1. AlBP2 (Pmn21, no. 31), ε_[001] = +0.8%, uniaxial: PBEsol on HSE06 bands+SOC electron mobility at 300 K (mean over directions) 186.3 cm²/(V s), electron mobility at 300 K (along the stress) 68.47 cm²/(V s), electron mobility at 300 K (across the stress, on average) 245.3 cm²/(V s), hole mobility at 300 K (mean over directions) 275.1 cm²/(V s), hole mobility at 300 K (along the stress) 127.6 cm²/(V s), hole mobility at 300 K (across the stress, on average) 348.8 cm²/(V s)